DFT results

RuRhAlSi (F-43m), neutral Al-on-Si antisite, 32-atom cell
functional: GGA-PBEsol
electronic density of states near the Fermi level (within about 0.4 eV): 0.278 states/eV per atom

D022 Al3Nb (I4/mmm), point defect Bi_Nb, 1 in 9
functional: r²SCAN
electronic density of states near the Fermi level (within about 0.4 eV): 0.287 states/eV per atom

CuGaSn2O6 (R3)
functional: DFT-LDA
electronic density of states near the Fermi level (within about 0.4 eV): 0.669 states/eV per atom

CsCl-type AlRh
functional: SOGGA
electronic density of states near the Fermi level (within about 0.4 eV): 0.314 states/eV per atom
Hill-averaged shear modulus GH: 113.3 GPa
Young's modulus (Voigt–Reuss–Hill average): 289.5 GPa
stiffness matrix element C11: 347.1 GPa
stiffness matrix element C12: 152.8 GPa
stiffness matrix element C44: 125.5 GPa

monoclinic intermetallic PdAu3Al (C2/m), neutral point defect Au_i, 30-atom cell
functional: GGA-PBEsol
electronic density of states near the Fermi level (within about 0.4 eV): 0.304 states/eV per atom

orthorhombic intermetallic NbPt2Al5 (Fmmm)
functional: r2SCAN+rVV10+SOC
electronic density of states near the Fermi level (within about 0.4 eV): 0.380 states/eV per atom

orthorhombic CaNiSi2 (calcium nickel silicide) (Cmcm)
functional: DFT-LDA
electronic density of states near the Fermi level (within about 0.4 eV): 0.333 states/eV per atom

Mg14GaSn (P4/mmm), neutral Mg vacancy (site 1 of 5), 32-atom cell
functional: HSE
electronic density of states near the Fermi level (within about 0.4 eV): 0.339 states/eV per atom